Computed values

Within LDA on r2SCAN geometries, the (112) CTB in cubic Ta [Im-3m, No. 229] (laterally shifted from the ideal geometry, under 2% biaxial tension in the fault plane) (remark: not checked against measurements) is found to have a fault energy per unit area of 263 mJ/m².
Al_{In} in cubic InAs [F-43m, No. 216] was studied in r2SCAN+rVV10, where its Bader charge on Al for defect charge state q = 0 equals 2.06 e.
Within rev-vdW-DF2, Al(CH3CH(CH2)CH3)(dmap) adsorbed on Al-terminated θ-CuAl2(001) (dmap: 1-dimethylamino-2-propoxide) is found to have a ΔWF on adsorption, 1.83 nm² per adsorbate of -0.94 eV and a highest-frequency harmonic mode of the adsorbate of 3055 cm^-1.
The band of the rock of GeH3 bonded to Si (mixed with the motion of the slab's own bonds; 2 modes per cell) at the reacting site after the step GeH4(g) → GeH3* + H* (at two neighbouring top atoms (bare Si and bare Si)) on otherwise H-covered Si(111) (1.2 nm² cell) was studied in PBEsol (remark: not checked against measurements; the product may have lower forms; less sure, as it couples to atoms that were held; rough, from few k-points), where its I_IR per cell (in-plane, x + y) equals 11 km/mol.